DFT results

| crystal | symmetry | method | 3d-projected electron count per Zn site in the occupied bands | normalized first moment of the occupied Zn 3d projected density of states about EF [eV] | 5s-projected electron count per In site in the occupied bands | normalized first moment of the occupied In 5s projected density of states about EF [eV] | 5p-projected electron count per In site in the occupied bands | normalized first moment of the occupied In 5p projected density of states about EF [eV] |
|---|---|---|---|---|---|---|---|---|
| Ca4ZnIn3 | P4/mmm | r²SCAN | 10 | -7.15 | 1.6 | -5.24 | 2.8 | -1.53 |